Computed values

- hydroxylated α-Al2O3(0001) with 5.1 terminal and 5.1 bridging OH per nm², reaction O-H* + Si2Cl6 → O-Si(SiCl3)Cl2* + HCl (first ligand exchange; SiCl3 = trichlorosilyl), A_cell = 1.37 nm²: r2SCAN+rVV10 Hirshfeld charge of the reacting H atom (at the transition state) 0.12 e, Hirshfeld charge of the reacting Si atom (at the transition state) 0.31 e, Hirshfeld charge of the reacting Cl atom (at the transition state) -0.21 e, highest occupied level of the slab (after the step, with any gaseous product gone, relative to vacuum) -7.77 eV, lowest unoccupied level of the slab (after the step, with any gaseous product gone, relative to vacuum) -2.08 eV